Simulation summary

formula  space group  case  expt.  functional  remark  E_vac − E_CBM [eV]
NaHS  P21/m  (010) surface, 9.0 Å film  -  DFT-HSE06  -  1.93
Sb2S3  P-3m1  sheet, 2 layers  -  HSE06@PBE  -  4.90
alpha-CsCl  Pm-3m  (110) surface, 8.4 Å film  -  DFT (LDA)  -  1.21
In2GaSe2S  -  sheet  -  DFT (LDA)  -  4.27
BiSc3Se2Te3S  -  neutral Se vacancy (next to 2 Bi and 4 Sc) in a sheet, 20-atom cell  -  DFT-PBE  doubtful  4.77
ZnSe  -  (110) film, about 10 Å thick  -  HSE06@PBE  -  3.48
HfZrS4  C2/m  sheet, 1 layer  -  r²SCAN+D3(BJ)  -  5.21
W2MoTe3SSe2  -  sheet  -  DFT-PBEsol  doubtful  3.42
ordered TlAl0.5In0.5Se2(100) surface  I-42m  8.0 Å film  -  DFT-PBEsol  -  4.83
Ga2NP(100) surface  Pmn2_1  3.5 Å film  -  DFT-PBEsol  -  3.03
GeSb2Te4  R3m  sheet, 2 layers  -  r²SCAN+rVV10  doubtful  4.18
ordered In0.5Ga0.5As(100) surface  Pmn2_1  8.3 Å film  -  DFT-r2SCAN  -  3.77
YNbO4(001) surface  P2/c  10.5 Å film  -  DFT-PBE  -  3.67
orthorhombic perovskite CdSnO3(001) surface  -  5.5 Å film  -  DFT-PBE  -  5.37
ordered In0.5Ga0.5S0.5Se0.5  P6_3mc  sheet, 2 layers  -  PBE+D3(BJ)  -  4.67
corundum-type In2O3  R-3c  (10-11) surface, 6.9 Å film  In2O3 (Ia-3): electron affinity = 4.45 eV  HSE06@PBE  -  6.21